Calculations on ScAl3N4 (I-42m) with r²SCAN yield a bulk modulus of 191 GPa. With LDA, we obtain for Re2B (No. 70) a bulk modulus of 415 GPa.